Formula  Space group  Case  Theory  Remark  Result
lone magnesium adatom on suspended monolayer graphene with a subnanometre one-ring pore (six C atoms removed) whose 6 edge atoms are each capped by one fluorine atom  -  -  RPBE on r2SCAN+rVV10 geometries  not checked against measurements; a trap on the path costs more to leave  through-plane migration barrier across the sheet from the landing site 0.07 eV
amorphous InGaZnO4 quenched at 270 K/ps  -  O atom (neighbours Zn at 1.86 Å (which has 3 O), Ga at 1.88 Å (3 O), Zn at 1.93 Å (4 O); 2.49 Å from the defect) at an O vacancy (charge +1; the missing O was bonded to 1 Ga and 2 Zn; nearest metals Ga at 1.6 Å, Zn at 2.0 Å, Zn at 2.4 Å, Ga at 2.7 Å and Ga at 2.7 Å)  r²SCAN  not checked against measurements; a learned potential made the glass; this form is never the stable one in HSE06  ¹⁷O isotropic hyperfine coupling constant -78.0 MHz; ¹⁷O hyperfine principal value (smallest in magnitude) -66.0 MHz; ¹⁷O hyperfine principal value (intermediate in magnitude) -66.0 MHz; ¹⁷O hyperfine coupling A_zz (largest-magnitude principal value) -103 MHz
gas-phase reaction GeF4(OH2) → GeF4 + H2O  -  -  ωB97M(2)//PBE0-D3(BJ)  not checked against measurements  bond dissociation enthalpy (BDE) at 298 K 27.0 kJ mol⁻¹
gaseous GaH(NMe3)  -  name: hydrido(trimethylamine)gallium  ωB97X-D3(BJ)  -  ZPE 3.480 eV
water interstitial (H2O or 2 OH) in amorphous In-Ga-Zn oxide of atomic ratio In:Ga:Zn = 2:1:2  -  at a site beside a void where it rests at charge 0 as two hydroxyls, with O bonded to Zn at 2.09 Å, In at 2.25 Å, In at 2.29 Å, and O bonded to Zn at 1.95 Å, In at 2.30 Å, Fermi level at the conduction band minimum, against water vapour  HSE06 (relaxed in HSE06)  a learned potential made the glass; not checked against measurements, and a related check on crystals missed; without dispersion; one site in one model  E_f (q = 0) -1.16 eV
wurtzite AlN alloyed with Sc at 4.17% of the cation sites  -  σ = 0, single SQS configuration, Al46Sc2N48  r2SCAN+rVV10  this method missed its lab check  high-frequency relative permittivity ε_∞ perpendicular to c 4.29; extraordinary component of the high-frequency dielectric tensor, E ∥ c 4.49
GaAs  F-43m  ordered alloy with Zn substituting for 1 of 8 Ga atoms, charge-neutral Ga7ZnAs8 cell with F-43m symmetry, sheared on the (111) plane in the [11-2] direction, remaining stresses relaxed to zero  r²SCAN  -  d(Zn–As) of the most stretched bond at shear strain γ = 38.5% 2.569 Å; d(Zn–As) of the most stretched bond at shear strain γ = 42% 2.596 Å; d(Zn–As) of the most stretched bond at shear strain γ = 45.5% 2.636 Å
dissociation of CH2Br into CHBr and H in the gas phase  -  -  PBE0-D3(BJ)//ωB97X-D3(BJ)  not checked against measurements; a ground state's spin is unsure  dissociation energy at 0 K 4.51 eV
clean Ru(0001) surface  -  reaction [C6H5N]H* + Ru(EtCp)(dmpd) → [C6H5N]Ru(EtCp)* + Hdmpd (Ru(EtCp)(dmpd) = (2,4-dimethylpentadienyl)(ethylcyclopentadienyl)ruthenium) at a full inhibitor layer of aniline (bound by aniline → C6H6N* + ½ H2; 1.9 per nm²), 1.57 nm² periodic slab model  r2SCAN+rVV10  -  transition-state H–C distance (reacting atoms) 1.39 Å; transition-state Ru–N distance (reacting atoms) 2.19 Å; transition-state N–H distance (reacting atoms) 1.44 Å; reacting Ru-C distance at the transition state, shortest of 5 2.10 Å; longest of the 5 reacting Ru–C distances at the transition state 3.00 Å
wurtzite GaN  P6_3mc  Sb_N, net magnetization 1 μB (q = +1), 0 μB (q = 0)  HSE06 + one-dimensional multiphonon theory  from an extrapolated curve; such values missed their lab check badly, and real capture can be far faster  direct multiphonon hole capture cross-section at 300 K, charge state 0 1.1e-15 cm²; direct multiphonon hole capture cross-section at 150 K, charge state 0 9.2e-16 cm²; direct multiphonon hole capture cross-section at 450 K, charge state 0 1.4e-15 cm²; hole trapping coefficient at 300 K via direct multiphonon emission, trap charge state 0 prior to capture 1.1e-08 cm³/s; activation energy of the hole capture cross section near 300 K for charge state 0 0.01 eV
Rh  Fm-3m  interstitial S at the 1/2⟨110⟩ edge dislocation, Burgers vector 1/2⟨110⟩, line along ⟨112⟩, glide plane (111), one defect per 9.3 Å of line  r2SCAN on PBEsol geometries  this method missed its lab check in other metals  binding energy to the dislocation (positive = attractive) 2.26 eV
zinc-blende BAs  -  Cl_As  r2SCAN with HSE06 band edges  -  upper limit of the stable charge-state range 2 e
F-terminated α-Al2O3(0001) (15.3 F/nm²)  -  reaction Al* + 3 F* + SiH4(g) → Al vacancy + AlHF2(g) + SiH3F(g) at a top Al atom (originally bonded to 3 O and 3 F), in-plane supercell area: 1.37 nm2  r2SCAN+rVV10  this method missed its lab check on which materials etch  net reaction energy per atom removed 5.32 eV
Ag_2 on Si(111) terminated with 1 ML CH3, counted as one CH3 per top Si atom  -  most stable configuration found, no reaction with the surface  rev-vdW-DF2  the same calculation in r2SCAN+rVV10 missed its lab check; may include a change of the surface itself  E_b/n relative to isolated adatoms (positive = attractive) 0.88 eV; energy cost of splitting off one atom as an isolated adatom 1.76 eV; E_f/atom, referenced to the bulk metal 1.72 eV; cohesive energy per atom of the adsorbed cluster, including its bonding to the surface, vs. free atoms (positive = bound) 1.04 eV
gaseous Ta(OEt)5  -  -  PBE0-D3(BJ)  -  r_min(Ta–O), centre to ligand 1.892 Å; maximum Ta-O distance between the central atom and its ligands 1.912 Å; IAO atomic charge at the Ta center 1.83 e; atoms-in-molecules (AIM) charge of the central Ta atom 3.01 e
otherwise pristine Si(001)-2×1 surface except for one Ge atom located just underneath the site  -  reaction SiH2* → SiH* + H* (decomposition of an adsorbed fragment; the group's H moves to a surface Si atom that is bonded to its site) bridging neighbouring atoms of two dimers in one row (Si and Si), 2.36 nm² simulation cell  r2SCAN+rVV10  this method missed its lab check on barriers; a state with two lone dangling bonds may have a lower, spin-polarized form  forward activation energy 1.01 eV; reverse barrier 0.72 eV
the gas-phase dissociative electron attachment e⁻ + HfCl3(OH) → HfCl3⁻ + OH  -  -  ωB97M-V//ωB97X-D3(BJ)  not checked against measurements  thermochemical threshold at 0 K 4.45 eV
OH-terminated amorphous SiO2 (4.1 OH nm⁻²)  -  MoO2Cl2 adsorbed on a full inhibitor layer of butyltrihydroxysilane (bound by Si(nBu)(OH)3 + H* → SiC4H11O2* + H2O; 2.8 per nm²), 1.45 nm² supercell, gas pressure 10 Pa  transition-state theory on rev-vdW-DF2//r2SCAN+rVV10  not checked against measurements; one patch of a glass that a learned potential made; the slab has a lower form; with estimated vibrations  base-10 logarithm of the equilibrium fractional coverage of the intact adsorbate at 400 °C, without reactions -8.0
amorphous indium gallium zinc oxide with an atomic ratio of In:Ga:Zn = 1:1:2  -  Zn atom (bonded to 4 O at 1.89 to 2.04 Å), quenched structure 6, no defects  LAK on r2SCAN geometries  such values missed their lab check; a learned potential made the glass  zinc-67 quadrupolar coupling C_Q 22.3 MHz
silicon dangling bond (three carbon neighbors) with added fluorine near the interface between SiO2 and the (1-100) face of 4H-SiC  -  0.4 Å into the 4H-SiC from interface 2  HSE06  one site in one model; the site was built around H, so may be tight; a lower structure may be missing; not checked against measurements  reaction energy ΔE for passivation with F2 molecules as the atom reservoir (ΔE < 0 if exothermic, E_F at midgap in 4H-SiC) -4.56 eV; passivation reaction energy (negative if exothermic) from HF, releasing 1/2 H2 (Fermi level at mid-gap of 4H-SiC) -1.66 eV
clean Cu(111) surface  -  tetrakis(dimethylamido)hafnium adsorbed on a full inhibitor layer of 1-hexyne (bound by BuCCH → C6H9* + ½ H2; 6.1 per nm²), less one molecule per cell,, 1.48 nm² supercell, gas pressure 10 Pa  transition-state theory on optB88-vdW//r2SCAN+rVV10  not checked against measurements; the reference layer relaxed to a lower form; with estimated vibrations  base-10 logarithm of the equilibrium fractional coverage of the intact adsorbate at 250 °C, without reactions -5.6
gas-phase reaction GeBr4 → GeBr3 + Br  -  -  PBE0-D3(BJ)  -  Ge-Br internuclear distance to the outgoing ligand in the undissociated reactant 2.276 Å; total Mayer-Wiberg bond order to the leaving ligand 0.92; relaxed bond force constant k_relaxed for the bond that dissociates 218 N/m; atoms-in-molecules (AIM) charge on the leaving ligand in the reactant -0.40 e; D_e to unrelaxed fragments 310 kJ mol⁻¹
[Cu(H2O)6]^2+ + C2H3N3 <=> [Cu(C2H3N3)(H2O)5]^2+ + H2O (aqueous)  -  ligand, in any protonation state: 1,2,4-triazole  ωB97M-V/SMD//B3LYP-D4 with no outer waters  this method missed its lab check; the method's mean absolute error on like measurements is 8.1 log units  log10 K_assoc at T = 25 °C 3.5; ΔG°_rxn(25 °C) -19.8 kJ mol⁻¹
aqueous conversion of [In(C4H4O6)(OH)(H2O)2] (distorted octahedral, singlet, ligand bound by 1 alcohol OH and 2 carboxyl O, protonated at alcohol O and coordinated alcohol O) to [In(C4H4O6)(OH)(H2O)3] (octahedral, singlet, ligand bound by 1 alcohol OH and 1 carboxyl O, protonated at alcohol O and coordinated alcohol O)  -  balanced by liquid water; ligand, in any protonation state: L-tartrate  LC-ωPBE-D3(BJ)/SMD//B3LYP-D4 with no outer waters  not checked against measurements  ΔG° at 25 °C 14.9 kJ mol⁻¹